A Zn atom (bonded to 2 O; to 3 O without the defect; 1.61 Å from the defect) at an O vacancy (charge 0; the missing O was bonded to 2 In and 1 Zn; nearest metals Zn at 1.6 Å, In at 1.9 Å, In at 2.5 Å, Ga at 3.0 Å and Ga at 3.5 Å) in low-density a-InGaZnO$_4$ (ρ = 4.75 g/cm³) was studied in r2SCAN (remark: not checked against measurements; a learned potential made the glass; with the core hole its sign may differ), where its Zn 1s XPS binding energy shift (initial-state approximation) referenced to the mean of all Zn sites in the defect-free film equals 1.06 eV and its Zn 1s binding energy shift in the initial-state approximation, relative to the same atom without the defect equals 0.53 eV.